Simulation summary

At the PBE+D3(BJ) level, As replacing Se (As_Se) (site 3 of 3) in WMoSSe₃ in P3m1 (under -2% of biaxial strain in the (0001) plane, 1 in 12) shows a lattice parameter a of 3.180 Å, a unit-cell edge length c of 12.51 Å, a mean dopant–neighbour distance over the 3 closest atoms of 2.547 Å and a relative change in volume per atom of -1.306 %.
At the PBEsol level, TaTiB4 in P6/mmm shows a lattice parameter a of 3.057 Å and a unit-cell edge length c of 6.450 Å.
At the PBEsol level, NaOH in Pbcm shows a lattice parameter a of 3.093 Å, a lattice parameter b of 6.000 Å and a unit-cell edge length c of 6.211 Å.
According to LDA, P replacing S (P_S) (site 1 of 4) in Cd₃ZnS₄ in P3m1 (under -2.4% of biaxial strain in the (0001) plane (on the ordered crystal's own axes), 6.25% P) has a lattice parameter a of 3.874 Å, a unit-cell edge length c of 13.54 Å, a mean dopant–neighbour distance over the 4 closest atoms of 2.401 Å and a relative change in volume per atom of 0.359 %.
At the PBEsol level, HfWO₅ in Pm shows a lattice parameter a of 3.875 Å, a lattice parameter b of 3.795 Å, a unit-cell edge length c of 6.558 Å and a ∠(a, c) of the conventional cell of 98.99 degrees.
At the r²SCAN level, La replacing Zr (La_Zr) in rutile-type ZrO₂ (1 in 8) shows a lattice parameter a of 4.917 Å, a unit-cell edge length c of 3.340 Å, a mean dopant–neighbour distance over the 6 closest atoms of 2.349 Å and a relative change in volume per atom of 4.607 %.
According to LDA, InSb in Pmmn has a lattice parameter a of 5.814 Å, a lattice parameter b of 5.838 Å, a unit-cell edge length c of 3.111 Å, a density of 7.441 g cm⁻³, an average nearest-neighbour interatomic distance of 3.002 Å and a minimum interatomic distance of 3.002 Å. Experimentally, InSb (cubic, F-43m) has a density of 5.775 g/cm³ (300 K).
According to PBEsol, ZrB₂ in Cmmm has a lattice parameter a of 3.152 Å, a lattice parameter b of 5.462 Å, a unit-cell edge length c of 3.502 Å, a density of 6.216 g cm⁻³, an average nearest-neighbour interatomic distance of 2.055 Å and an average nearest-neighbor distance around Zr (CN = 12) of 2.526 Å. In the lab, ZrB2 (P6/mmm) shows a density of 6.085 g/cm³.
At the r²SCAN level, Cu₃Sn in P6₃/mmc shows a lattice parameter a of 5.536 Å and a unit-cell edge length c of 4.240 Å.
At the r²SCAN level, As replacing S (As_S) (site 3 of 3) in Lu₄S₅O in C2 (20% As) shows a lattice parameter a of 11.48 Å, a lattice parameter b of 6.527 Å, a unit-cell edge length c of 6.770 Å, a mean dopant–neighbour distance over the 4 closest atoms of 2.865 Å and a relative change in volume per atom of 2.649 %.
At the r²SCAN level, Ge substituting for Al in MnAl12 in Im-3 (1 in 24) shows a lattice parameter a of 7.413 Å, a mean dopant–neighbour distance over the 11 closest atoms of 2.775 Å and a relative change in volume per atom of 0.211 %.
According to PBEsol, NaBaCeAsO₆ in F4̄3m has a lattice parameter a of 8.130 Å.
At the PBEsol level, Zr₂CN in R3̄m shows a lattice parameter a of 3.263 Å and a unit-cell edge length c of 16.01 Å.
At the LDA level, TaNbC2 in P4/mmm shows a lattice parameter a of 3.134 Å, a unit-cell edge length c of 4.416 Å, a density of 11.40 g cm⁻³, an average nearest-neighbour interatomic distance of 2.208 Å and a minimum interatomic distance of 2.208 Å.
At the PBEsol level, Li replacing Zn (Li_Zn) (site 2 of 5) in HgZn₅SeTe₅ in P3m1 (1 in 15) shows a lattice parameter a of 4.269 Å, a unit-cell edge length c of 21.26 Å, a mean dopant–neighbour distance over the 4 closest atoms of 2.675 Å and a relative change in volume per atom of -0.122 %.
At the r²SCAN level, Cd replacing In (Cd_In) (site 3 of 5) in La₃In₈Pb in Pmmm (6.25% Cd) shows a lattice parameter a of 4.771 Å, a lattice parameter b of 4.829 Å, a unit-cell edge length c of 14.26 Å, a mean dopant–neighbour distance over the 12 closest atoms of 3.360 Å and a relative change in volume per atom of -0.253 %.
At the PBEsol level, Fe₂Co₄InAl in R3̄m shows a lattice parameter a of 4.061 Å and a unit-cell edge length c of 20.08 Å.
At the PBEsol level, Ga₇AlP₃As₅ in Pm shows a lattice parameter a of 6.831 Å, a lattice parameter b of 3.946 Å, a unit-cell edge length c of 13.08 Å, a density of 4.700 g cm⁻³, an average nearest-neighbour interatomic distance of 2.392 Å and a ∠(a, c) of the conventional cell of 100.1 degrees.
At the PBE level, S replacing N (S_N) (site 4 of 4) in ScAl₅N₆ in R3 (1 in 12) shows a lattice parameter a of 5.661 Å, a unit-cell edge length c of 15.37 Å, a mean dopant–neighbour distance over the 4 closest atoms of 2.367 Å and a relative change in volume per atom of 5.303 %.
According to PBE, O substituting for N (site 2 of 2) in TaNbN in P31m (1 in 9) has a lattice parameter a of 5.310 Å, a unit-cell edge length c of 4.989 Å, a mean dopant–neighbour distance over the 6 closest atoms of 2.184 Å and a relative change in volume per atom of 0.165 %.
At the PBE level, N replacing O (N_O) (site 4 of 4) in PbGe₂SiO₈ in C2 (12.5% N) shows a lattice parameter a of 7.157 Å, a lattice parameter b of 7.209 Å, a unit-cell edge length c of 7.736 Å, a mean separation between the doped site and its nearest neighbour (NN) of 1.899 Å and a relative change in volume per atom of 1.570 %.
According to PBEsol, TaNbB₂ in Amm2 has a lattice parameter a of 3.150 Å, a lattice parameter b of 3.270 Å and a unit-cell edge length c of 8.668 Å.
At the LDA level, F substituting for O (4-fold site) in Sr2RuHfO6 in I4/m (16.7% F) shows a lattice parameter a of 5.600 Å, a unit-cell edge length c of 8.036 Å, a mean dopant–neighbour distance over the 2 closest atoms of 2.133 Å and a relative change in volume per atom of 1.975 %.
At the PBEsol level, Cd replacing Al (Cd_Al) in LaYAl₂O₆ in R32 (1 in 8) shows a lattice parameter a of 5.369 Å, a unit-cell edge length c of 13.12 Å, a mean dopant–neighbour distance over the 6 closest atoms of 2.152 Å and a relative change in volume per atom of 4.357 %.